[harmonic transition-state theory on r2SCAN+rVV10//rev-vdW-DF2] the reaction SiH2Cl2* → SiHCl2* + H* on Si-terminated C54-TiSi2(111) precovered with 10.3 Cl per nm², 1.36 nm² cell (remark: the same calculation in rev-vdW-DF2 missed its lab check on clean surfaces' barriers; the surface itself rearranges; the layer rearranges into a higher form than its reference, and a lower one may exist; an adsorbed state may be short-lived; the layer rearranges into a lower form than its reference; the layer has a lower arrangement that the search missed; counts from the reactant's rearranged layer; the top may be too high, as its layer is in a higher form than the reactant's; may include a further rebuilding of the surface): 300 °C reverse rate constant per site at unit coverages, log10(k/s⁻¹) = -2.5
[harmonic transition-state theory on r2SCAN+rVV10//rev-vdW-DF2] decomposition of surface-bound H₂ to 2 surface-bound hydrogen atoms on Mo(321) already carrying 10.8 O per nm², 1.11 nm² cell (remark: the same calculation in rev-vdW-DF2 missed its lab check on clean surfaces' barriers; may be too fast, as any rise to the separated fragments isn't counted): 300 °C reverse rate constant per site at unit coverages, log10(k/s⁻¹) = 2.3
[harmonic transition-state theory on rev-vdW-DF2] BH₂I(a) → BH₂(a) + I(a) on the Cu(111) facet (remark: this method missed its lab check on barriers; no saddle, as the path falls straight to the products; a reactant or product has no intact minimum): 300 °C reverse rate constant per site at unit coverages, log10(k/s⁻¹) = 8.2
[harmonic transition-state theory on RPBE//rev-vdW-DF2] SiFI2* -> SiI2* + F* on δ-Ni2Si(100) with Ni termination, in the b < a < c setting (remark: a bond is so stretched that an adsorbate may be little more than its pieces): 300 °C reverse rate constant per site at unit coverages, log10(k/s⁻¹) = 5.6
[harmonic transition-state theory on RPBE//rev-vdW-DF2] *Al(CH₃)₂ + *RhF₆ → *Al(CH₃)₂F + *RhF₅ on the mixed Al/Rh-terminated RhAl(110) surface (remark: only an estimate, as no saddle converged): 300 °C reverse rate constant per site at unit coverages, log10(k/s⁻¹) = -21.9
[harmonic transition-state theory on RPBE//rev-vdW-DF2] the reaction SiBrCH3* → SiCH3* + Br* on Si-terminated tetragonal MoSi2(112) (remark: the surface itself rearranges): 300 °C reverse rate constant per site at unit coverages, log10(k/s⁻¹) = 6.5
[harmonic transition-state theory on RPBE//rev-vdW-DF2] the reaction AlH(CH3)2Cl* → AlH(CH3)Cl* + CH3* on Al-terminated γ-TiAl(110) (remark: a lower path, on which other bonds change too, may exist; further bonds break past the saddle): 300 °C reverse rate constant per site at unit coverages, log10(k/s⁻¹) = 6.3
[harmonic transition-state theory on RPBE//rev-vdW-DF2] the reaction RhH(CO)4* + O* → RhH(CO)3* + CO2* on Rh(111) (remark: the barrier may be far too high, as the path may not begin at the reactant's lowest pose; only an estimate, as no saddle converged): 300 °C reverse rate constant per site at unit coverages, log10(k/s⁻¹) = -5.7
[harmonic transition-state theory on optB88-vdW//rev-vdW-DF2] reaction Mo((CH3)3CN)* → MoN* + CH3C(CH3)CH3* on Mo/N-terminated β-Mo2N(001) (remark: the same calculation in rev-vdW-DF2 missed its lab check on barriers; the barrier may be too low, as DFT didn't follow the whole path): 300 °C reverse rate constant per site at unit coverages, log10(k/s⁻¹) = -0.2
[harmonic transition-state theory on rev-vdW-DF2] the reaction Al(C2H5)(hfac)* → Al(C2H5)* + hfac* on Al-terminated θ-CuAl2(001), hfac: hexafluoroacetylacetonate (remark: this method missed its lab check on barriers; the surface itself rearranges; no saddle was found on the path): 300 °C reverse rate constant per site at unit coverages, log10(k/s⁻¹) = 6.0
[harmonic transition-state theory on RPBE//rev-vdW-DF2] surface reaction Ta(CH₃)F₄* + H* → TaF₄* + CH₄* on the Al-terminated Al₃Ta(110) surface: 300 °C reverse rate constant per site at unit coverages, log10(k/s⁻¹) = -1.3
[harmonic transition-state theory on r2SCAN+rVV10//rev-vdW-DF2] N(CH₃)₂_ads → CH₃NCH₂_ads + H_ads on silicon-terminated tetragonal WSi₂(112) (remark: the same calculation in rev-vdW-DF2 missed its lab check on barriers; the surface itself rearranges): 300 °C reverse rate constant per site at unit coverages, log10(k/s⁻¹) = 5.2
[harmonic transition-state theory on rev-vdW-DF2] H₂O₂(a) → OOH(a) + H(a) on the W(110) facet (remark: this method missed its lab check on barriers; probably too high; only an estimate, as no saddle converged; a reactant or product has no intact minimum): 300 °C reverse rate constant per site at unit coverages, log10(k/s⁻¹) = 11.1
[harmonic transition-state theory on RPBE//rev-vdW-DF2] SiH(CH₃)₂(a) → Si(CH₃)₂(a) + H(a) on the Ru(0001) facet: 300 °C reverse rate constant per site at unit coverages, log10(k/s⁻¹) = 12.5
[harmonic transition-state theory on RPBE//rev-vdW-DF2] AlHCl₂(a) → AlCl₂(a) + H(a) on the Ir(111) facet: 300 °C reverse rate constant per site at unit coverages, log10(k/s⁻¹) = 12.5, log10 γ at 300 °C, γ = reaction probability per gas-surface collision = 0.0
[harmonic transition-state theory on rev-vdW-DF2] the reaction SiCl3N(C(CH3)(NCH3))(CH3)* → Me-amd* + SiCl3* on Si-terminated NiSi2(111), Me-amd: N,N'-dimethylacetamidinate (remark: this method missed its lab check on barriers; only an estimate, as no saddle converged): 300 °C reverse rate constant per site at unit coverages, log10(k/s⁻¹) = -5.1, log10 γ at 300 °C, γ = reaction probability per gas-surface collision = -9.5
[harmonic transition-state theory on rev-vdW-DF2] surface reaction Nb(CH₃)₂_ads → Nb(CH₃)_ads + CH₃_ads on NbSi₂(101̄2), Si termination (remark: this method missed its lab check on barriers): 300 °C reverse rate constant per site at unit coverages, log10(k/s⁻¹) = 7.1
[harmonic transition-state theory on rev-vdW-DF2] scission of CH₃O* into CH₃* and O* on the (011) face of PtSi terminated by Si (axes b < a < c) (remark: this method missed its lab check on barriers; the surface itself rearranges): 300 °C reverse rate constant per site at unit coverages, log10(k/s⁻¹) = -10.5
[harmonic transition-state theory on r2SCAN+rVV10//rev-vdW-DF2] reaction CoCp2* → Co(cyclo[CCHCHCHCH])(Cp)* + H* on Al/Co-terminated CoAl(110) (remark: the same calculation in rev-vdW-DF2 missed its lab check on barriers; the energy of spin polarization is rev-vdW-DF2's; the slab's lower magnetic state isn't used): 300 °C reverse rate constant per site at unit coverages, log10(k/s⁻¹) = -3.4
[harmonic transition-state theory on optB88-vdW//rev-vdW-DF2] *TiBr₃ → *TiBr₂ + *Br on Al₃Ti(110) (Al-terminated) (remark: the same calculation in rev-vdW-DF2 missed its lab check on barriers; no saddle was found on the path): 300 °C reverse rate constant per site at unit coverages, log10(k/s⁻¹) = 12.6
[harmonic transition-state theory on optB88-vdW//rev-vdW-DF2] reaction Co(CH3NC(CH3)NCH2)* → Co* + CH3NC(CH3)NCH2* on Co/Si-terminated CoSi(100) precovered with 6.8 SiCl per nm², 1.17 nm² cell (remark: the same calculation in rev-vdW-DF2 missed its lab check on clean surfaces' barriers; the layer rearranges into a higher form than its reference, and a lower one may exist; an adsorbed state may be short-lived; the layer has a lower arrangement that the search missed; the saddle has no imaginary mode on a rigid slab; the layer rearranges into a lower form than its reference): 300 °C reverse rate constant per site at unit coverages, log10(k/s⁻¹) = 7.0
[harmonic transition-state theory on r2SCAN+rVV10//rev-vdW-DF2] reaction Ta(NH3)Cp(CO)2* → TaCp(CO)2* + NH3* on N-terminated ε-TaN(10-11) (remark: the same calculation in rev-vdW-DF2 missed its lab check on barriers; the barrier may be far too high, as the path may not begin at the reactant's lowest pose; only an estimate, as no saddle converged): 300 °C reverse rate constant per site at unit coverages, log10(k/s⁻¹) = 3.1
[harmonic transition-state theory on optB88-vdW//rev-vdW-DF2] scission of SiHI₃* into SiHI₂* and I* on the (011) face of IrSi terminated by Si (axes b < a < c) (remark: the same calculation in rev-vdW-DF2 missed its lab check on barriers; it probably has a faster way to split; a reactant or product has no intact minimum): 300 °C reverse rate constant per site at unit coverages, log10(k/s⁻¹) = -4.4
[harmonic transition-state theory on RPBE//rev-vdW-DF2] dissociation of Al(Me-amd)I2* to Al(Me-amd)I* and I* on Al/Ni-terminated NiAl(110), Me-amd: N,N'-dimethylacetamidinate (remark: an earlier saddle may be higher): 300 °C reverse rate constant per site at unit coverages, log10(k/s⁻¹) = 6.7, log10 γ at 300 °C, γ = reaction probability per gas-surface collision = -10.2
[harmonic transition-state theory on RPBE//rev-vdW-DF2] the reaction N2* → 2 N* on Si-terminated CoSi2(111) precovered with 16.1 Si per nm², 1.12 nm² cell (remark: the surface itself rearranges; the products may have a lower form, or attract): 300 °C reverse rate constant per site at unit coverages, log10(k/s⁻¹) = 4.0
[harmonic transition-state theory on optB88-vdW//rev-vdW-DF2] reaction Ti(cyclo[CCHCHCHCH])Cl3* → TiCl3* + cyclo[CCHCHCHCH]* on Si-terminated TiSi(210) (axes b < c < a) (remark: the same calculation in rev-vdW-DF2 missed its lab check on barriers): 300 °C reverse rate constant per site at unit coverages, log10(k/s⁻¹) = 10.9
[harmonic transition-state theory on rev-vdW-DF2] the reaction Al(CH3)Cl2* → Al(CH3)Cl* + Cl* on Co(0001) (remark: this method missed its lab check on barriers; an earlier saddle may be higher; a reactant or product has no intact minimum; further bonds break past the saddle): 300 °C reverse rate constant per site at unit coverages, log10(k/s⁻¹) = 11.9
[harmonic transition-state theory on r2SCAN+rVV10//rev-vdW-DF2] the reaction AlHI2* → AlI2* + H* on Al/Ir-terminated IrAl(110) (remark: the same calculation in rev-vdW-DF2 missed its lab check on barriers): 300 °C reverse rate constant per site at unit coverages, log10(k/s⁻¹) = 10.4, log10 γ at 300 °C, γ = reaction probability per gas-surface collision = 0.0